| compound | symmetry | method | density of states N(E) averaged over approximately E_F ± 0.2 eV [states/eV per atom] |
|---|---|---|---|
| Y5Bi4Se | I4/m | vdW-DF2 | 0.264 |